Computed values

When S3 Se1 Sn1 V1 (P3m1, #156) is calculated with DFT-LDA, the V/N is 19.6 Å³ per atom.

When Nb1 Pd2 Ta1 (P4/mmm, #123) is calculated with HSE06 hybrid DFT, the DOS near EF (about ±0.2 eV) is 0.626 states/eV per atom.